{"formula": "a-Hf₀.₅₇Al₀.₃₁Si₀.₀₆Ti₀.₀₆Ox", "xc": "r2SCAN+rVV10", "remark": "a learned potential made the glass", "density (d) [g/cc]": 7.150, "modulus of elasticity in tension [GPa]": 150, "average coordination number of the cations": 5.69, "average bond distance [angstrom]": 2.006, "ΔE_form [eV per atom]": -3.50}
{"formula": "a-In₀.₈₅Hf₀.₁₅Ox", "xc": "r2SCAN+rVV10", "remark": "a learned potential made the glass", "density (d) [g/cc]": 7.333, "modulus of elasticity in tension [GPa]": 116, "average coordination number of the cations": 5.76, "average bond distance [angstrom]": 2.152, "ΔE_form [eV per atom]": -2.11}
{"formula": "amorphous Ta70Hf30 oxide", "xc": "r2SCAN+rVV10", "remark": "a learned potential made the glass", "density (d) [g/cc]": 7.830, "modulus of elasticity in tension [GPa]": 94.6, "average coordination number of the cations": 5.85, "average bond distance [angstrom]": 2.005, "ΔE_form [eV per atom]": -3.20}
{"formula": "a-Si₀.₄₆Sr₀.₃₁Al₀.₂₃Ox", "xc": "a learned potential", "mass per unit volume [g/cc]": 3.163, "atomic density [atoms/nm³]": 68.64, "average coordination number of the cations": 4.966}
{"formula": "a-Se₀.₈₃Ga₀.₁₇", "xc": "r2SCAN+rVV10", "remark": "a learned potential made the glass", "density (d) [g/cc]": 4.444, "modulus of elasticity in tension [GPa]": 18.0, "average number of nearest neighbors per atom": 2.48, "average bond distance [angstrom]": 2.397, "ΔE_form [eV per atom]": -0.187}
{"formula": "a-Hf₀.₇₈Sc₀.₁₇Si₀.₀₅Ox", "xc": "r2SCAN+rVV10", "remark": "a learned potential made the glass", "density (d) [g/cc]": 8.302, "modulus of elasticity in tension [GPa]": 151, "average coordination number of the cations": 6.19, "average bond distance [angstrom]": 2.090, "ΔE_form [eV per atom]": -3.70}
{"formula": "a-Hf₀.₅₁Ti₀.₃₂Al₀.₁₇Ox", "xc": "r2SCAN+rVV10", "remark": "a learned potential made the glass", "density (d) [g/cc]": 6.919, "modulus of elasticity in tension [GPa]": 139, "average coordination number of the cations": 5.89, "average bond distance [angstrom]": 2.016, "ΔE_form [eV per atom]": -3.50}
{"formula": "a-As₀.₅Te₀.₃₆Se₀.₁₄", "xc": "r2SCAN+rVV10", "remark": "a learned potential made the glass", "density (d) [g/cc]": 5.113, "modulus of elasticity in tension [GPa]": 19.1, "average number of nearest neighbors per atom": 2.53, "average bond distance [angstrom]": 2.572, "ΔE_form [eV per atom]": 0.0817}
{"formula": "a-Zr₀.₅₆Hf₀.₁₇Si₀.₁₇Y₀.₁Ox", "xc": "r2SCAN+rVV10", "remark": "a learned potential made the glass", "density (d) [g/cc]": 5.563, "modulus of elasticity in tension [GPa]": 126, "average coordination number of the cations": 5.96, "average bond distance [angstrom]": 2.091, "ΔE_form [eV per atom]": -3.57}
{"formula": "amorphous hafnium zirconium aluminum oxynitride (Hf₀.₅₅Zr₀.₃₁Al₀.₁₄O₁.₂₁₉N₀.₄₇₄)", "xc": "r2SCAN+rVV10", "remark": "a learned potential made the glass", "density (d) [g/cc]": 7.757, "modulus of elasticity in tension [GPa]": 157, "average coordination number of the cations": 5.85, "average bond distance [angstrom]": 2.099, "ΔE_form [eV per atom]": -3.04}
{"formula": "a-Se₀.₅₂As₀.₂₇Ge₀.₁₃Te₀.₀₈", "xc": "r2SCAN+rVV10", "remark": "a learned potential made the glass", "density (d) [g/cc]": 4.410, "modulus of elasticity in tension [GPa]": 16.0, "average number of nearest neighbors per atom": 2.54, "average bond distance [angstrom]": 2.441, "ΔE_form [eV per atom]": -0.0813}
{"formula": "amorphous Co70Hf18Al12", "xc": "r²SCAN", "remark": "a learned potential made the glass", "density (d) [g/cc]": 9.798, "average number of nearest neighbors per atom": 12.5, "average bond distance [angstrom]": 2.644, "ΔE_form [eV per atom]": -0.119}
{"formula": "amorphous silicon magnesium oxynitride (Si₀.₅₃Mg₀.₄₇O₀.₇₄₉N₀.₅₂₁)", "xc": "r2SCAN+rVV10", "remark": "a learned potential made the glass", "density (d) [g/cc]": 2.899, "modulus of elasticity in tension [GPa]": 147, "average coordination number of the cations": 4.37, "average bond distance [angstrom]": 1.892, "ΔE_form [eV per atom]": -2.20}
{"formula": "amorphous tin indium zinc oxide (In/(Sn+In+Zn) = 0.21, Zn/(Sn+In+Zn) = 0.11)", "xc": "r2SCAN+rVV10", "remark": "a learned potential made the glass", "density (d) [g/cc]": 6.638, "modulus of elasticity in tension [GPa]": 122, "average coordination number of the cations": 5.67, "average bond distance [angstrom]": 2.082, "ΔE_form [eV per atom]": -1.74}
{"formula": "amorphous Ta77Ti17Hf6 oxide", "xc": "r2SCAN+rVV10", "remark": "a learned potential made the glass", "density (d) [g/cc]": 7.019, "modulus of elasticity in tension [GPa]": 90.4, "average coordination number of the cations": 5.58, "average bond distance [angstrom]": 1.958, "ΔE_form [eV per atom]": -3.10}
{"formula": "amorphous Ge33Nb26Ti22Te19 oxide", "xc": "r2SCAN+rVV10", "remark": "a learned potential made the glass", "density (d) [g/cc]": 4.370, "modulus of elasticity in tension [GPa]": 69.5, "average coordination number of the cations": 4.76, "average bond distance [angstrom]": 1.881, "ΔE_form [eV per atom]": -2.26}
{"formula": "amorphous Ni54Si27Zr19", "xc": "r²SCAN", "remark": "a learned potential made the glass", "density (d) [g/cc]": 7.147, "average number of nearest neighbors per atom": 11.8, "average bond distance [angstrom]": 2.637, "ΔE_form [eV per atom]": -0.550}
{"formula": "amorphous silicon aluminum oxynitride (Si₀.₆₇Al₀.₃₃O₀.₉₅₆N₀.₅₈₆)", "xc": "r2SCAN+rVV10", "remark": "a learned potential made the glass", "density (d) [g/cc]": 2.822, "modulus of elasticity in tension [GPa]": 157, "average coordination number of the cations": 4.11, "average bond distance [angstrom]": 1.733, "ΔE_form [eV per atom]": -2.24}
{"formula": "amorphous Hf59Ta34Ba7 oxide", "xc": "r2SCAN+rVV10", "remark": "a learned potential made the glass", "density (d) [g/cc]": 8.548, "modulus of elasticity in tension [GPa]": 122, "average coordination number of the cations": 6.34, "average bond distance [angstrom]": 2.134, "ΔE_form [eV per atom]": -3.46}
{"formula": "amorphous Sb34Ge27Se39", "xc": "r2SCAN+rVV10", "remark": "a learned potential made the glass", "density (d) [g/cc]": 5.241, "modulus of elasticity in tension [GPa]": 28.8, "average number of nearest neighbors per atom": 2.94, "average bond distance [angstrom]": 2.609, "ΔE_form [eV per atom]": -0.0580}
{"formula": "a-Se₀.₅₂₄Ge₀.₁₈Te₀.₁₆₆Ga₀.₁₃", "xc": "a learned potential", "mass per unit volume [g/cc]": 4.553, "atomic density [atoms/nm³]": 32.38, "average number of nearest neighbors per atom": 2.735}
{"formula": "amorphous W57Nb32Ta11", "xc": "r²SCAN", "remark": "a learned potential made the glass", "density (d) [g/cc]": 14.72, "average number of nearest neighbors per atom": 12.8, "average bond distance [angstrom]": 2.944, "ΔE_form [eV per atom]": 0.296}
{"formula": "amorphous Bi53W38Ti9 oxide", "xc": "r2SCAN+rVV10", "remark": "a learned potential made the glass", "density (d) [g/cc]": 7.226, "modulus of elasticity in tension [GPa]": 41.6, "average coordination number of the cations": 5.43, "average bond distance [angstrom]": 2.123, "ΔE_form [eV per atom]": -1.98}
{"formula": "a-In₀.₈Ge₀.₂Ox", "xc": "r2SCAN+rVV10", "remark": "a learned potential made the glass", "density (d) [g/cc]": 6.393, "modulus of elasticity in tension [GPa]": 95.8, "average coordination number of the cations": 5.42, "average bond distance [angstrom]": 2.098, "ΔE_form [eV per atom]": -1.78}
{"formula": "amorphous Al73Na27 oxide", "xc": "r2SCAN+rVV10", "remark": "a learned potential made the glass", "density (d) [g/cc]": 2.757, "modulus of elasticity in tension [GPa]": 106, "average coordination number of the cations": 4.58, "average bond distance [angstrom]": 1.991, "ΔE_form [eV per atom]": -3.01}
{"formula": "amorphous Si77Mg23 oxynitride with 38% N", "xc": "r2SCAN+rVV10", "remark": "a learned potential made the glass", "density (d) [g/cc]": 2.792, "modulus of elasticity in tension [GPa]": 133, "average coordination number of the cations": 4.14, "average bond distance [angstrom]": 1.784, "ΔE_form [eV per atom]": -2.19}
{"formula": "amorphous tin indium gallium oxide (In/(Sn+In+Ga) = 0.25, Ga/(Sn+In+Ga) = 0.08)", "xc": "r2SCAN+rVV10", "remark": "a learned potential made the glass", "density (d) [g/cc]": 6.642, "modulus of elasticity in tension [GPa]": 122, "average coordination number of the cations": 5.81, "average bond distance [angstrom]": 2.083, "ΔE_form [eV per atom]": -1.78}
{"formula": "amorphous aluminum silicon oxynitride (Al₀.₆₅Si₀.₃₅O₀.₈₀₃N₀.₅₈₁)", "xc": "r2SCAN+rVV10", "remark": "a learned potential made the glass", "density (d) [g/cc]": 3.020, "modulus of elasticity in tension [GPa]": 177, "average coordination number of the cations": 4.23, "average bond distance [angstrom]": 1.797, "ΔE_form [eV per atom]": -2.27}
{"formula": "a-Zr₀.₄₈La₀.₃₇Hf₀.₁₅Ox", "xc": "r2SCAN+rVV10", "remark": "a learned potential made the glass", "density (d) [g/cc]": 6.347, "modulus of elasticity in tension [GPa]": 117, "average coordination number of the cations": 6.61, "average bond distance [angstrom]": 2.273, "ΔE_form [eV per atom]": -3.73}
{"formula": "a-Si₀.₆Ca₀.₂Zr₀.₂Ox", "xc": "r2SCAN+rVV10", "remark": "a learned potential made the glass", "density (d) [g/cc]": 3.105, "modulus of elasticity in tension [GPa]": 76.6, "average coordination number of the cations": 4.82, "average bond distance [angstrom]": 1.942, "ΔE_form [eV per atom]": -3.19}
{"formula": "amorphous B35Fe35Ni30", "xc": "r²SCAN", "remark": "a learned potential made the glass", "density (d) [g/cc]": 7.369, "average number of nearest neighbors per atom": 11.6, "average bond distance [angstrom]": 2.343, "ΔE_form [eV per atom]": -0.0704}
{"formula": "a-Te₀.₄₉Se₀.₂₃Ge₀.₂₂Ag₀.₀₆", "xc": "r2SCAN+rVV10", "remark": "a learned potential made the glass", "density (d) [g/cc]": 5.412, "modulus of elasticity in tension [GPa]": 21.3, "average number of nearest neighbors per atom": 2.84, "average bond distance [angstrom]": 2.648, "ΔE_form [eV per atom]": -0.00561}